Calculated properties

1. Ga2NP(11-20) surface (space group P3m1), film thickness 3.6 Å: DFT (PBE) surface energy 0.24 J/m²
2. Sc2CdO4 (space group R3m), substitutional Zn on the Cd site (4-fold site), substitution level 1/4: DFT (PBEsol) lattice constant a 6.291 Å, lattice constant c 15.73 Å, mean distance from the doped site to its 4 nearest neighbours 2.015 Å, change in volume per atom -2.655 %
3. HgMg2SeTe2 (space group Imm2), (100) surface, 9.0 Å film: DFT (PBE) (remark: doubtful: it includes the strain energy of another functional's geometry) surface energy 0.23 J/m²
4. Zn2Pb6Se3Te5 (space group Amm2): GFN1-xTB (tight binding) highest zone-centre vibration of the computed cell 172.1 cm⁻¹
5. Ta2ZrC3 (space group P-3m1), neutral C vacancy defect (next to 3 Ta and 3 Zr), 24 atoms per supercell, pure elements as reference: DFT (r2SCAN) (remark: doubtful: it includes the strain energy of another functional's geometry) defect formation energy 1.35 eV
6. Li2AuGa (space group F-43m), (110) surface, 8.7 Å film: r2SCAN+SOC (remark: doubtful: it includes the strain energy of another functional's geometry) surface energy 0.88 J/m²
7. Zr2GeSi3 (space group C2/m): PET-OMat-S (machine-learned potential) volume 17.2 Å³ per atom
8. wurtzite zinc(II) selenide(10-10) surface (space group P63mc), film thickness 10.3 Å: DFT-LDA (remark: doubtful: it includes the strain energy of another functional's geometry) surface energy 0.47 J/m² [expt.: ZnSe (F-43m): surface energy = 0.6 J/m² ((110) face, fracture energy, fracture experiments)]
9. Nb2TiHfN4 (space group Pmm2), neutral N vacancy defect (next to 2 Hf, 2 Nb and 2 Ti), 32 atoms/cell: DFT (PBEsol) density of states within about 0.4 eV of the Fermi level 0.410 states/eV per atom
10. RhCo2 (space group P-3m1), (10-10) surface, 8.9 Å film: DFT (PBEsol) surface energy 2.42 J/m²
11. titanium disilicide (TiSi2), (010) surface slab, ~8 Å thick: DFT-LDA density of states within about 0.2 eV of the Fermi level 0.539 states/eV per atom
12. WZrSi (space group P31m): vdW-DF density of states within about 0.4 eV of the Fermi level 0.817 states/eV per atom
13. WHfO5 (space group Pmma), neutral O vacancy defect (site 4 of 4), 28 atoms/cell: DFT (PBEsol) calculated widest gap near the Fermi level 0.563 eV, calculated gap between filled and empty levels 0.000 eV
14. InGaNAs (space group R3m), (11-20) surface, 3.7 Å film: PET-MAD-S 1.6 (machine-learned potential) surface energy 0.00 J/m²
15. LuLaCO (space group R3m): DFT (r2SCAN) (remark: doubtful: it includes the strain energy of another functional's geometry) energy of formation -1.80 eV per atom
16. Ti5CN4 (space group Immm): PET-OMat-S (machine-learned potential) lowest optical phonon at the zone centre (negative if imaginary) 140.2 cm⁻¹
17. Pb2Pd(101) surface (space group I4/mcm), film thickness 6.8 Å: DFT (PBE) surface energy 0.51 J/m²
18. CuMg6Sb (space group Amm2), neutral Cu on the Sb site, 32 atoms per supercell, pure elements as reference: PET-OMAD-S (machine-learned potential) defect formation energy 0.91 eV
19. indium monoiodide (InI) (space group Cmcm), (001)-oriented surface, film thickness 7.0 Å: HSE06@PBE electron affinity 3.17 eV
20. Ga3In3As5Sb (space group Pm), substitutional Si on the Ga site (site 2 of 3), substitution level 1/6: DFT (PBE) lattice constant a 7.436 Å, lattice constant b 4.292 Å, lattice constant c 10.44 Å, mean distance from the doped site to its 4 nearest neighbours 2.478 Å, change in volume per atom 0.234 %
21. zinc-blende gallium(III) nitride(110) surface (space group F-43m), film thickness 9.5 Å: HSE06@PBE calculated band gap 2.83 eV [expt.: bulk GaN (zincblende, F-43m): band gap = 3.3 eV (0 K)]
22. thortveitite-type magnesium diarsenate(110) surface, film thickness 15.5 Å: hybrid DFT (HSE06) (remark: doubtful: the cells may differ in a second way, such as a distortion that only some of them made, so their differences needn't come from the stated change) calculated band gap 4.93 eV
23. MoW2Ge2Si4(100) surface (space group Fmm2), film thickness 6.9 Å: rev-vdW-DF2 work function 4.55 eV
24. NbHfO4 (space group P21/c): DFT (PBE) (remark: doubtful) density of states within about 0.4 eV of the Fermi level 0.533 states/eV per atom
25. Fe2Ru (space group Fmmm): DFT (PBE) volume 12.8 Å³ per atom
26. Ga3NAs2 (space group Cm): DFT-LDA energy of formation -0.30 eV per atom
27. InCu3O2 (space group R-3m): DFT (PBEsol) volume 15.4 Å³ per atom
28. anti-Ruddlesden–Popper Ca4As2O (space group I4/mmm), (100) surface, 4.5 Å film: DFT (PBEsol) surface energy 0.77 J/m²
29. LaSbRu2O6 (space group R3), substitutional N on the O site (next to 2 Ru), 16.7% N-doped: DFT (PBE) (remark: doubtful: the average over energy may be far from the value at the Fermi level itself, and can even change the other way) density of states within about 0.4 eV of the Fermi level 0.389 states/eV per atom
30. Rb2S3 (space group Cmc21), (100) surface, 7.4 Å film: DFT (PBEsol) calculated band gap 1.64 eV
31. In3AsP2 (space group P4mm): PET-OMAD-S (machine-learned potential) volume 21.6 Å³ per atom
32. FeI2 (space group P-3m1), sheet, 1 layer: rev-vdW-DF2 work function 5.14 eV